Simulation summary

r2SCAN+rVV10 predicts that a freestanding Ga2O3 membrane with (010) faces and 7 cation layers, taken from the β polymorph (C2/m) (bare slab, Miller indices for a 12.2 × 3.0 × 5.8 Å cell) (remark: not checked against measurements) has a ⟨M–O⟩ bond length of 2-coordinated surface O atoms of 1.83 angstrom, a mean QTAIM charge of surface O with 2 nearest-neighbour cations of -1.19 e, a ⟨M–O⟩ bond length of 3-coordinated surface O atoms of 1.94 angstrom and a mean QTAIM charge of surface O with 3 nearest-neighbour cations of -1.27 e.